First-principles data

According to DFT (PBEsol), CuHf6Te2(10-10) [P-62m] (13.0 Å thin film) has a surface energy per unit area of 1.5 J/m^2. According to hybrid DFT (HSE06), neutral In on the Sb site (site 1 of 3) in Al4As4In3Sb3 [Cm] (42-atom supercell) (remark: doubtful: the moment doesn't fit the electron count, so bands are partly filled on this k-mesh) has a computed electronic gap between occupied and empty levels of 0.000 eV, a total spin moment per cell of 1 μB and a maximum atom-resolved spin moment of 0.128 μB.